First-principles data

lanthanum-doped ZrO₂ in the polar Pca2_1 phase, La on 6.25% of cation sites with compensating V_O on 1.56% of O sites ((111) film at -3% biaxial strain, one quasi-random Zr30La2O63 cell) was studied in r²SCAN+rVV10, where its mean Born dynamical charge of La equals 4.34 e, its mean Born dynamical charge of Zr equals 5.35 e and its mean Born dynamical charge of O equals -2.69 e.
polar Pca2₁ HfO₂ with cation-site fractions of 3.12% La and 3.12% Ta (stress-free, one quasi-random Hf30LaTaO64 cell) was studied in r²SCAN+rVV10, where its mean Born dynamical charge of La equals 4.33 e, its mean Born dynamical charge of Hf equals 5.21 e, its mean Born dynamical charge of Ta equals 6.19 e and its mean Born dynamical charge of O equals -2.61 e.
tetragonal (P42/nmc) Hf0.5Zr0.5O2 with La on 6.25% of the cation sites, Si on 3.12% of the cation sites and compensating vacancies on 1.56% of the O sites (stress-free, one quasi-random Zr15Hf14La2SiO63 cell) was studied in r²SCAN+rVV10 (remark: the tetragonal cell is distorted, and is tetragonal only on average), where its mean Born dynamical charge of La equals 4.25 e, its mean Born dynamical charge of Hf equals 5.26 e, its mean Born dynamical charge of Zr equals 5.35 e, its mean Born dynamical charge of Si equals 3.77 e and its mean Born dynamical charge of O equals -2.64 e.
dual cation-doped m-HfO₂ (P21/c) with La on 3.12% and Al on 3.12% of cation sites and charge-compensating vacancies on 1.56% of O sites (stress-free, one quasi-random Hf30LaAlO63 cell) was studied in r²SCAN+rVV10, where its mean Born dynamical charge of La equals 4.32 e, its mean Born dynamical charge of Hf equals 5.10 e, its mean Born dynamical charge of Al equals 3.48 e and its mean Born dynamical charge of O equals -2.55 e.